First-principles data

| Compound | Space group | System | Method | Remark | Result |
|---|---|---|---|---|---|
| ZrN | Fm-3m | in shear on (001) along [100], other stresses relaxed | PBEsol | - | shear stress based on instantaneous area at a shear strain γ of 1.4% 1.73 GPa; shear stress based on instantaneous area at a shear strain γ of 3.5% 4.30 GPa; shear stress based on instantaneous area at a shear strain γ of 7% 8.77 GPa; shear stress based on instantaneous area at a shear strain γ of 10.5% 13.5 GPa; shear stress based on instantaneous area at a shear strain γ of 14% 18.4 GPa; shear stress based on instantaneous area at a shear strain γ of 17.5% 23.0 GPa |
| monoclinic ZrO₂ | P2₁/c | N at the O position complexed with La at the Zr position, defect charge +3, S = 1/2, O position (3 × Zr, d_avg = 2.09 Å), ~C1 point symmetry | r²SCAN on HSE06 geometries | - | total lanthanum spin population 0.00 electrons; total nitrogen spin population 0.64 electrons; total oxygen spin population 0.33 electrons; total zirconium spin population 0.02 electrons |
| monoclinic (P21/c) Hf0.5Zr0.5O2 with Ca on 3.12% of the cation sites and Ta on 6.25% of the cation sites | - | stress-free, one quasi-random Zr15Hf14Ta2CaO64 cell | r2SCAN | not checked against measurements | average ion-clamped dielectric constant ε∞ 4.73 |
| Nb substituting for Mo next to O substituting for Se in free-standing single-layer 2H-MoSe₂ | - | - | HSE06 | such sites, shapes and spins missed their lab check | Bader charge of Nb for the defect in charge state -1 1.68 e; nearest-neighbor O–Nb distance in charge state -1 2.05 Å; Bader charge of O for the defect in charge state -1 -1.15 e |
| an extra Au atom in fluorosilicate glass (SiOF) with 7% F | - | charge 0, mean over cells' lowest sites | r2SCAN | not checked against measurements; the glass is a bond-switching model | incorporation energy with respect to bulk Au 3.06 eV; solution energy (atomic Au reference) -0.37 eV |
| oxygen-substituted layered hexagonal Al₀.₇₅Sc₀.₂₅N, held flat, with O on 6.25% of anion sites and charge-compensating vacancies on 2.08% of cation sites | - | on a wurtzite-phase (0001) template at +2% epitaxial strain, single quasirandom Al₃₅Sc₁₂N₄₅O₃ supercell | HSE06 on r²SCAN+rVV10 geometries | not checked against measurements | VBM relative to the wurtzite film's VBM (anion-aligned) 1.04 eV; E_CBM − E_CBM(wurtzite film), aligned at the anions -0.29 eV |
| ScF₃(100) at its fivefold site | - | ligand transfer F* + HI → I* + HF, which hands I to a top Sc atom (originally bonded to 5 F), 1.62 nm² slab cell | rev-vdW-DF2//r²SCAN+rVV10 | not checked against measurements | E(most strongly bound state found) − E(separated reactants) -1.08 eV; E(separated products) − E(most strongly bound state found) 1.22 eV |
| amorphous oxide with a metal composition of In:Ga:Zn = 1:2:1 | - | Zn atom (bonded to 4 O; 2.28 Å from the defect) at interstitial H (charge -1; as a hydroxyl; nearest metals Zn at 2.3 Å, Ga at 2.6 Å, In at 2.7 Å, In at 2.7 Å and In at 2.8 Å) | r2SCAN | not checked against measurements; a learned potential made the glass; metals trap two of the electrons, and in HSE06 such forms are almost never as stable as charge +1; includes a lasting rearrangement of the glass; without the cell's charged background, about 0.2 eV higher per unit of positive charge; with the core hole its sign may differ | initial-state contribution to the Zn 1s binding energy shift from the average over Zn atoms in the defect-free film 0.11 eV; initial-state ΔBE(Zn 1s) vs. the same atom without the defect 0.26 eV |
| reaction WBr₅(g) + 9/2 SiH₄(g) → WSi₂(cr) + 5/2 SiBr₂(g) + 9 H₂(g) | - | - | CCSD(T) with measured sublimation enthalpies and rev-vdW-DF2's formation energy of the solid | - | heat of reaction at 298 K (ΔH) -1.37 eV |
| C-for-O substitution near the interface of a-SiO₂ capping a-InGaZnO₄ (model 2) | - | d_int = 1.7 Å (in a-SiO₂, from interface #1) | r2SCAN | one site in one model; includes a wider rearrangement of the stack; an unsure charge correction; the same calculation in HSE06 missed its lab check | Et − Ev (+4/+1), a-InGaZnO₄ 1.06 eV |
| amorphous oxide with a metal composition of In:Ga:Zn = 10:1:1 | - | O atom (bonded to 3 In at 2.13 to 2.15 Å), non-defective cell, melt-quench realization 5 | LAK on r²SCAN geometries | such values missed their lab check; a learned potential made the glass | C_Q (e²qQ/h) of ¹⁷O 4.21 MHz |
| solid Pt(C12H27O4Si)(cod)(Me) (C12H27O4Si has SMILES CC(C)(C)O[Si]([O-])(OC(C)(C)C)OC(C)(C)C) | - | crystalline molecular solid, P21/c symmetry, primitive-cell Z = 4 | r²SCAN+rVV10//rev-vdW-DF2 | the same calculation in rev-vdW-DF2 missed its lab check on differences between like compounds | static sublimation energy without vibrational contributions 141.8 kJ/mol; ΔH_sub(298 K) estimated as ΔE_static − 2RT 136.8 kJ/mol |
| GaN | P6₃mc | (101̄0) cleavage through a layer of substitutional Al on Ga sites, wurtzite-type, 1 Al per 4 planar primitive cells (1.51 at./nm²), electrically neutral cell, fracture through the 1.84 Å gap between atomic planes, Ga and N in the outermost layer of each face | r2SCAN | - | normal traction Tn at rigid opening δ = 0.25 Å 32.8 GPa; normal traction Tn at rigid opening δ = 0.45 Å 37.8 GPa; normal traction Tn at rigid opening δ = 0.65 Å 35.6 GPa; normal traction Tn at rigid opening δ = 0.9 Å 29.0 GPa; normal traction Tn at rigid opening δ = 1.4 Å 15.5 GPa; normal traction Tn at rigid opening δ = 2.2 Å 4.74 GPa |
| amorphous indium zinc oxide with an atomic In:Zn ratio of 2:1 | - | O atom (bonded to 4 Zn; 3.10 Å from the defect) at two interstitial H from a split H2 (charge 0; as one H on metal and a hydroxyl; the metals nearest to either H are Zn at 1.6 Å, Zn at 1.7 Å, In at 2.6 Å, Zn at 2.6 Å and In at 2.6 Å) | LAK on r²SCAN geometries | such values missed their lab check; a learned potential made the glass | C_Q (e²qQ/h) of ¹⁷O 2.36 MHz |
| B3 AlSb | - | Sb vacancy, defects of charge +1 at 1 × 10²⁰ cm⁻³, no scattering by free electrons or holes | r²SCAN + T-matrix and Boltzmann transport | this method missed its lab check on dopants that give free carriers; the defect's scattering is probably a little low; a lower structure may have been missed; this charge state may not be the stable one | average phonon-defect scattering rate at 0.5 THz 0.44 ns⁻¹; average phonon-defect scattering rate at 1 THz 10 ns⁻¹; average phonon-defect scattering rate at 1.5 THz 96 ns⁻¹; average phonon-defect scattering rate at 2 THz 99 ns⁻¹; average phonon-defect scattering rate at 3 THz 120 ns⁻¹ |
| adsorbate-free Al(111) | - | band of the Al-Cl stretch of Cl bonded to Al and Mo (mixed with the motion of the slab's own bonds; the lower in wavenumber of 2 such; 2 modes per cell) at the reacting site after the step MoCl4* → MoCl3* + Cl* (earlier: MoCl5 dissociates at its bond to Cl), 1.1 nm² per periodic cell | r²SCAN+rVV10 | such values missed their lab check in r2SCAN+rVV10; the product may have lower forms | intensity-weighted mean harmonic frequency 369 cm^-1 |
| α-cristobalite SiO₂(101) surface, reconstructed and NH₂-decorated, after 4.9 NH₂/nm² were exchanged for F | - | 1.63 nm² slab cell | r²SCAN+rVV10 | a rebuilt layer, which a real surface needn't reach; from a provisional projection; the surface is metastable, as it has a lower form | ICOHP(F-Si), mean for added F bonded to 1 Si -9.20 eV; ⟨ICOBI⟩(F–Si), added F, CN_Si = 1 0.69 |
| rutile SnO2 | P42/mnm | Al on Sn's site next to Zn on Sn's site, in its lowest form at each charge | HSE06 | the pair may not be bound; not checked against measurements | charge-state transition level (2-/3-) referenced to the VBM 2.15 eV; ∂(ε(-2/-3) − E_VBM)/∂P 7 meV/GPa; ∂(E_CBM − ε(-2/-3))/∂P 48 meV/GPa |
| amorphous In-Ga oxide (In:Ga = 1:1) | - | O atom (bonded to 3 In and 1 Ga at 1.88 to 2.36 Å) (the higher in coupling of 2 such), defect-free, quenched sample 7 | r²SCAN with semicore states | such values missed their lab check; a learned potential made the glass | C_Q (e²qQ/h) of ¹⁷O 3.91 MHz |
| CH₃CH₂I* → CH₂CH₂I* + H* on Ir(111) precovered with 2.9 PF₃/nm² | - | slab cell with a surface area of 1.03 nm² | RPBE//rev-vdW-DF2 | - | forward barrier Ea,fwd, referenced to the adsorbed reactant 1.69 eV; reverse reaction barrier with respect to separately adsorbed products 0.97 eV; change in transition-state energy from the clean surface, with both energies relative to the gas 1.30 eV |
| Al2O3 on cation-terminated In0.5Ga0.5As(001) | - | As atom (bonded to 1 Ga at 2.52 Å and 2 In at 2.59 to 2.63 Å; 2.7 Å from the defect's centre; 1.9 Å into the In0.5Ga0.5As from the interface) at a Ga dangling bond (backed by two As and one O) with Si in place of the Ga (charge 0; 0.2 Å into the In0.5Ga0.5As from the interface) in a stack | HSE06 | one small model of the interface; the alloy is an ordered stand-in | IAO partial charge on As in the ground state -0.22 e |
| adsorbate-free Ta(110) | - | C atom (bonded to 2 C and N, and to Ta of the surface) of intact adsorbed aniline, adsorbate coverage of 0.81 per nm² | PBEsol ΔSCF on r²SCAN+rVV10 geometries | not checked against measurements | core-level C 1s binding-energy shift (relative to C bonded to N and 2 C in gaseous aniline, after adding the adsorbate-free surface's work function) -0.40 eV |
| amorphous Ga-Zn oxide (Ga:Zn = 5:1) | - | O atom (bonded to 2 Ga and 1 Zn; 3.09 Å from the defect) at interstitial H (charge -1; as a hydroxyl; nearest metals Zn at 2.2 Å, Ga at 2.6 Å, Ga at 2.7 Å, Ga at 2.8 Å and Ga at 2.9 Å) | HSE06 on r²SCAN geometries | such values missed their lab check; a learned potential made the glass; metals trap two of the electrons; includes a lasting rearrangement of the glass | C_Q (e²qQ/h) of ¹⁷O 6.00 MHz |
| Ni₃Al | Pm3̄m | AuCu₃-type structure, shear strain on (111) in [1̄1̄2], with all other stresses allowed to relax | RPBE | the same calculation in PBEsol missed its lab check; in PBEsol an instability sets in before the peak | ideal shear strength (first maximum of the true stress) 15.3 GPa |
| MgO | Fm3̄m | H at an interstitial site complexed with Sc at the Mg position, charge state 0, C_3v symmetry | PBEsol at r²SCAN's lattice | - | length of the defect's H-Sc bond 1.719 Å |
| gas-phase ligand exchange YCp3 + Al(CH3)3 → Y(CH3)Cp2 + Al(CH3)2Cp | - | - | ωB97X-D3(BJ) | - | ΔS_rxn at 298 K and 1 bar 55.2 J/(mol K); ZPE contribution to the enthalpy of reaction -5.9 kJ/mol |
| InAl₇N₈ | Cm | Pd at the Al position, ordered compound, not a random alloy, Wyckoff site 2a, 4 × N at d_avg = 1.91 Å | r²SCAN with HSE06 band edges | - | lowest charge state that is stable -3 e |
| CuAu-I GaAlAs₂ | - | Ce at the Ga position, ordered phase of the alloy | G0W0@r²SCAN + r²SCAN relaxation energies | less sure for a partly filled d or f shell; a doubtful quasiparticle; not converged with the cell's size; not checked against measurements | charge-state transition level (+/0) referenced to the VBM 0.29 eV |
| Al-Ta co-doped Pbcn Hf₀.₅Zr₀.₅O₂ (6.25 cat.% Al, 6.25 cat.% Ta) | - | coherent with the (001) plane of the polar phase at -2% biaxial strain, in its own most stable orientation, one SQS supercell (Hf₁₄Zr₁₄Al₂Ta₂O₆₄) | HSE06 on r²SCAN+rVV10 geometries | not checked against measurements | ΔE_HOMO relative to the polar Pca2_1 film, aligned at the anions -0.36 eV; ΔE_CBM vs polar Pca21 film (anion alignment) 0.03 eV |
| monoclinic HfO₂(001) hydroxylated to 7.6 bridged OH groups/nm² | - | surface Hf atom (bonded to 6 O, and to O of the adsorbate; 1.1 Å below the adsorbate-free surface's top heavy atom) beside intact adsorbed H2O2, adsorbate coverage of 0.95 per nm² | r²SCAN ΔSCF on r²SCAN+rVV10 geometries | its lab check passed, but had no case like this; less sure for a transition metal in a compound | XPS chemical shift of Hf 4f7/2 from the substrate component 0.00 eV; initial-state contribution to the Hf 4f7/2 core-level shift relative to the substrate peak -0.22 eV; relaxation contribution to the Hf 4f7/2 chemical shift with respect to the substrate peak 0.22 eV |
| third saddle point along the reaction coordinate for Si–O cleavage by H₂PO₄⁻ in water (SiO₂ modeled as a Si(OSiH₃)(OH)₂-OH cluster) | - | 3 further explicit waters, etchant at 1 mol/L, associative path; at this point: Si-O breaks | ωB97M-V/SMD//B3LYP-D4 | - | Wiberg bond index of the Si–O bond to the leaving group 0.23; charge of the central Si in Knizia's intrinsic atomic orbital scheme 1.90 e; IAO partial charge of the leaving oxygen atom -0.76 e |
| non-crystalline InGaZnO₄ | - | Ga atom (bonded to 5 O; to 4 O without the defect; 3.21 Å from the defect) at an O vacancy with one H 2.6 Å away (charge -1; as H on metal; the missing O was bonded to 1 In, 1 Ga and 1 Zn; the metals nearest to the vacant site are In at 1.5 Å, Ga at 1.6 Å, Ga at 2.6 Å, Ga at 3.5 Å and Ga at 3.6 Å) | LAK on r²SCAN geometries | such values missed their lab check; a learned potential made the glass; the structure isn't a minimum in HSE06; metals trap two of the electrons, and in HSE06 such forms are almost never as stable as charge +1 | ⁷¹Ga QCC (C_Q) 12.7 MHz |